Computed values

| compound | case | theory | remark | desorption energy (E_des) of the etch product [eV] |
|---|---|---|---|---|
| SnF₄(001) surface | reaction Sn(SCH3)4* → Sn vacancy + Sn(SCH3)4(g) at a top Sn atom (originally bonded to 6 F), 1.65 nm² surface cell | rev-vdW-DF2//r²SCAN+rVV10 | not checked against measurements; a state may be metastable | 3.25 |
| chlorinated m-HfO₂(-111) with 9.2 Cl/nm² | reaction Hf(dmpe)* + 4 Cl* → Hf vacancy + HfCl4(dmpe)(g) (dmpe = 1,2-bis(dimethylphosphino)ethane) at a top Hf atom (originally bonded to 4 O and 3 Cl), 1.31 nm² surface cell | RPBE//r²SCAN+rVV10 | not checked against measurements; includes the strain of a crowded layer; may include a rearrangement of the surface | -0.67 |